Simulation summary

## In-site Si with added H close to the a-HfO$_2$/a-In$_2$O$_3$ interface, 3.1 Å deep in a-In$_2$O$_3$, measured from interface 1
HSE06 hybrid DFT results
remark: one site in one model; includes a wider rearrangement of the stack; its depth differs with its charge; not checked against measurements
binding energy (positive if bound) relative to interstitial H 4.9 Å into the amorphous In$_2$O$_3$, Fermi level at the VBM of amorphous In$_2$O$_3$: -0.26 eV
binding energy relative to interstitial H 4.9 Å into amorphous In$_2$O$_3$, bound positive, midgap Fermi level of amorphous In$_2$O$_3$: -0.26 eV